- tetragonal zirconium tin oxide (ZrSnO₄) (I4̄m2): DFT (r2SCAN) polaron-renormalized hole effective mass 14 m_e
- orthorhombic B₂MgO₇U (Pbcm), calculated at 300 K: DFT (r2SCAN) κL,a 4.3 W/m-K
- orthorhombic Ta-Mn-Al compound TaMnAl (Imma): r2SCAN+SOC anisotropy constant K 5.68 MJ/m³, magneto-crystalline anisotropy energy E_MCA 1.6 meV per magnetic atom
- tetragonal InBi (001)/rhombohedral Ge₄As₂Te₇ (0001) Schottky contact: r2SCAN+rVV10 with HSE06 band edges (remark: this method failed a lab check: a barrier's change between two metals on one substrate) Schottky barrier height for electrons 0.24 eV
- hexagonal AuGeN₂Ti₄ (P6̄m2): DFT (r2SCAN) Au-site Vzz -32.4 ×10²¹ V/m², electric field gradient asymmetry η at the gold nucleus 0.00, absolute value of eQV_zz/h at the gold nucleus 428 MHz, maximum gold nuclear quadrupole resonance (NQR) frequency 214 MHz
- tetragonal Cl₄F₂OsRb₂ (I4/mmm), Os-189 Moessbauer spectrometry: r2SCAN+rVV10 Os quadrupole coupling constant 16.51 mm/s, Os-site Vzz 23.2 ×10²¹ V/m², electric field gradient asymmetry η at the osmium nucleus 0.00
- tetragonal La-Au-Zn-Al compound La₂AuZn₄Al₃ (P4̄m2): DFT (r2SCAN) Au-site Vzz -4.37 ×10²¹ V/m², electric field gradient asymmetry η at the gold nucleus 0.00
- triclinic Br₆PaSe₄ (P1̄): hybrid DFT (HSE06) calculated direct gap Eg^dir 1.22 eV, calculated Eg (with SOC) 1.06 eV
- tetragonal Ni-Pd-In compound NiPd₆In (P4/mmm): DFT (r2SCAN) absolute value of eQV_zz/h at the indium nucleus 21.4 MHz, maximum indium nuclear quadrupole resonance (NQR) frequency 3.52 MHz
- kuksite (O₁₄P₂Pb₃TeZn₃): DFT (r2SCAN) rms vibrational amplitude of tellurium in the c direction at 298 K 0.068 Å, rms displacement of Te perpendicular to c at 298 K 0.077 Å, rms vibrational amplitude of oxygen in the c direction at 298 K 0.104 Å, rms displacement of O perpendicular to c at 298 K 0.123 Å
- theta-Al₂O₃, Si substituting for Al paired with an O monovacancy: PBE0 binding energy Eb (energy released on pairing) for Si_Al⁺ + V_O⁰ → (Si_Al-V_O)⁺ 0.40 eV, binding energy Eb (energy released on pairing) for Si_Al⁰ + V_O⁰ → (Si_Al-V_O)⁰ 1.16 eV, binding energy Eb (energy released on pairing) for Si_Al⁻ + V_O⁰ → (Si_Al-V_O)⁻ 1.28 eV
- Fe3Pd (P4/mmm): r2SCAN+SOC palladium orbital moment m_orb for S ∥ c 0.040 μ_B, Pd orbital magnetic moment (spin quantization axis along [1 1̄ 0]) 0.043 μ_B
- half-Heusler GePtTi, conduction electrons: HSE06+SOC thermopower S with 1e+18 carriers/cm³ at room temperature -672 μV/K, thermopower S with 1e+19 carriers/cm³ at room temperature -474 μV/K, thermopower S with 1e+20 carriers/cm³ at room temperature -282 μV/K, thermopower S with 1e+21 carriers/cm³ at room temperature -119 μV/K
- monoclinic MgO₁₁P₄ (P2₁/c), hole carriers: r2SCAN+SOC (remark: The holes are so heavy that they may hop rather than move in bands, which the calculation assumes) thermopower S with 1e+18 carriers/cm³ at room temperature 745 μV/K, thermopower S with 1e+19 carriers/cm³ at room temperature 546 μV/K, thermopower S with 1e+20 carriers/cm³ at room temperature 348 μV/K, thermopower S with 1e+21 carriers/cm³ at room temperature 146 μV/K
- cubic Eu-Tl compound EuTl₃ (Pm3̄m): DFT-PBEsol resistivity ρ at 300 K 18 micro-ohm cm
- monoclinic AlNbO₄ (C2/m), Cl substituting for O, most favourable growth environment for this defect, position 4i, (x, y, z) = (0.14, 0, 0.03): r2SCAN with HSE06 band edges defect formation enthalpy with the Fermi energy at midgap 0.54 eV
- wurtzstannite Cu₂Se₄SiZn: GW (G₀W₀@r2SCAN) calculated direct gap Eg^dir 1.77 eV, calculated Eg (with SOC) 1.75 eV, calculated spin-orbit-corrected direct band-gap energy 1.75 eV [experiment: smallest direct gap 2.35 eV (wurtz-stannite, 300 K), band gap 2.2 eV (wurtz-stannite, indirect, E parallel to c, extrapolated to 0 K)]
- tetragonal silver zinc manganese selenide (AgZn₂MnSe₄) (I4̄2m): DFT (r2SCAN) rms vibrational amplitude of silver in the c direction at 298 K 0.138 Å, rms displacement of Ag perpendicular to c at 298 K 0.177 Å, rms vibrational amplitude of zinc in the c direction at 298 K 0.134 Å, rms displacement of Zn perpendicular to c at 298 K 0.139 Å, rms vibrational amplitude of manganese in the c direction at 298 K 0.109 Å, rms displacement of Mn perpendicular to c at 298 K 0.139 Å
- triclinic barium nitride (BaN) (P1̄): r2SCAN+rVV10 Ba-site Vzz -11.8 ×10²¹ V/m², electric field gradient asymmetry η at the barium nucleus 0.43, absolute value of eQV_zz/h at the barium nucleus 67.2 MHz, maximum barium nuclear quadrupole resonance (NQR) frequency 34.6 MHz, N-site Vzz -1.63 ×10²¹ V/m², electric field gradient asymmetry η at the nitrogen nucleus 0.97
- monoclinic nickel iron selenide (Ni₂FeSe₄) (C2/m): r2SCAN+SOC Ni orbital moment for magnetization along [1 0 −0.18] 0.051 μ_B, Fe orbital moment for magnetization along [1 0 −0.18] 0.086 μ_B, μ_orb of Fe (spins ∥ b) 0.075 μ_B
- GaAl2N3 (Cm): DFT (r2SCAN) (remark: signs depend on the cell's orientation) 53 component of the linear electro-optic tensor r 0.33 pm/V, 31 component of the linear electro-optic tensor r 0.13 pm/V, 23 component of the linear electro-optic tensor r 0.08 pm/V, 42 component of the linear electro-optic tensor r 0.00 pm/V
- tetragonal cobalt germanide (Co₂Ge) (P4/nmm): r2SCAN+SOC anisotropy constant K -0.24 MJ/m³, magneto-crystalline anisotropy energy E_MCA -0.028 meV per magnetic atom
- monoclinic Y-Ir-Ga compound Y₂Ir₂Ga₃ (C2/m), Ir-193 Moessbauer spectrometry: DFT (r2SCAN) QS(Ir) 2.66 mm/s, Ir-site Vzz 16.1 ×10²¹ V/m², electric field gradient asymmetry η at the iridium nucleus 0.65
- tetragonal Sr-Ca-Cu compound SrCa₂Cu (P4/mmm): DFT (r2SCAN) DOS at the Fermi level 0.49 per eV per atom, bare electronic specific heat coefficient γ 4.60 mJ/(mol K²)
- Cu3POSe3 (Cm): DFT (r2SCAN) one-dimensional rms displacement of Cu atoms at 298 K 0.150 Å, one-dimensional rms displacement of P atoms at 298 K 0.091 Å, one-dimensional rms displacement of O atoms at 298 K 0.112 Å, one-dimensional rms displacement of Se atoms at 298 K 0.108 Å
- tetragonal IrMn₂RuSi₂Ti₂ (P4̄m2): r2SCAN+SOC anisotropy constant K -0.23 MJ/m³, magneto-crystalline anisotropy energy E_MCA -0.071 meV per magnetic atom
- rhombohedral Au₃Br₄Cs₈F (R3̄m), Au-197 Moessbauer spectrometry: r2SCAN+rVV10 QS(Au) 0.23 mm/s, Au-site Vzz 1.89 ×10²¹ V/m², electric field gradient asymmetry η at the gold nucleus 0.97
- tetragonal barium copper iridium oxide (Ba₂CuIrO₆) (I4/mmm): r2SCAN+U electric field gradient asymmetry η at the barium nucleus 0.03
- monoclinic rubidium copper gold phosphide (Rb₄CuAuP₂) (C2/m): r2SCAN+rVV10 Au-site Vzz -59.7 ×10²¹ V/m², electric field gradient asymmetry η at the gold nucleus 0.04, absolute value of eQV_zz/h at the gold nucleus 790 MHz, maximum gold nuclear quadrupole resonance (NQR) frequency 395 MHz
- tetragonal Ta-V-Rh-Ir compound TaVRhIr (I4̄m2): r2SCAN+SOC V orbital magnetic moment (spin quantization axis along [2 0 1̄]) -0.016 μ_B, Rh orbital magnetic moment (spin quantization axis along [2 0 1̄]) 0.000 μ_B
- tetragonal copper zinc zirconium sulfide (Cu₂ZnZrS₄) (I4̄2m): DFT (r2SCAN) polaron-renormalized hole effective mass 4.1 m_e
- tetragonal lutetium iridium germanide (Lu₅Ir₄Ge₁₀) (P4/mbm): DFT (r2SCAN) Ir-site Vzz -9.53 ×10²¹ V/m², electric field gradient asymmetry η at the iridium nucleus 0.67, absolute value of eQV_zz/h at the iridium nucleus 188 MHz, maximum iridium nuclear quadrupole resonance (NQR) frequency 101 MHz